Computed values

Mg0.25Zn0.75GeO3 (space group R-3), random solid solution | r²SCAN | formation energy from the elements: -1.90 eV per atom
LuScSi2O7 (space group C2/m), random solid solution | r²SCAN | formation energy from the elements: -3.46 eV per atom
VP0.5Mo0.5O5 (space group P4/n), random solid solution | r2SCAN+U+rVV10 | formation energy from the elements: -2.23 eV per atom
Ti0.762V0.238Te2 (space group P-3m1), random solid solution | r2SCAN+rVV10 | formation energy from the elements: -0.74 eV per atom
CaMo0.25Mn0.75O3 (space group Pnma), random alloy | r2SCAN+U | formation energy from the elements: -2.59 eV per atom
TiP-type HfP (space group P63/mmc) | r²SCAN | formation energy from the elements: -1.44 eV per atom
Cr2NiS4 (space group C2/m) | r²SCAN | formation energy from the elements: -0.89 eV per atom
Zr0.5Sc0.5Au3 (space group Pmmn), random solid solution | r²SCAN | formation energy from the elements: -0.62 eV per atom
CuB0.875Ga0.125S2 (space group I-42d), random solid solution | r²SCAN | formation energy from the elements: -0.46 eV per atom
Cr0.25Mo0.75P4 (space group C2/c), random solid solution | r²SCAN | formation energy from the elements: -0.36 eV per atom
Ag0.083Ga1.917O3 (space group C2/m), random solid solution | r²SCAN | formation energy from the elements: -1.99 eV per atom
Zn0.5Pd0.5Cu (space group Pm-3m), random solid solution | r²SCAN (remark: The cell didn't keep the structure that is given, since its atoms lie 0.38 Å (rms) from their sites and it was strained by 12%, so its values are those of a distorted form) | formation energy from the elements: -0.19 eV per atom
Mg2SnSiAs4 (space group I-4) | r2SCAN+rVV10 | formation energy from the elements: -0.40 eV per atom
Mo0.75Cr0.25 (space group Im-3m), random solid solution | r²SCAN | formation energy from the elements: 0.10 eV per atom
V2HfO6 (space group C2/m) | r2SCAN+U | formation energy from the elements: -2.89 eV per atom
BeTe (space group R-3m) | r2SCAN+rVV10 | formation energy from the elements: -0.33 eV per atom
Pt2Si2.25Sn0.75 (space group P63/mmc), random alloy | r²SCAN (remark: The cell didn't keep the structure that is given, since its atoms lie 0.34 Å (rms) from their sites, so its values are those of a distorted form) | formation energy from the elements: -0.48 eV per atom
shandite-type In2Co3S2 | r²SCAN | formation energy from the elements: -0.33 eV per atom
SnTe0.741S1.259 (space group P-3m1), random solid solution | r2SCAN+rVV10 | formation energy from the elements: -0.34 eV per atom
Mg3TeO6 (space group R-3) | r²SCAN | formation energy from the elements: -2.34 eV per atom
Ta2.25Ti0.75Ge (space group I-4), random solid solution | r²SCAN | formation energy from the elements: -0.36 eV per atom
In3Te2Se2 (space group R-3m), random solid solution | r2SCAN+rVV10 | formation energy from the elements: -0.52 eV per atom
Ce2Pd2Pb (space group P4/mbm) | r²SCAN | formation energy from the elements: -0.84 eV per atom
SbS2 (space group C2/m) | r2SCAN+rVV10 | formation energy from the elements: -0.24 eV per atom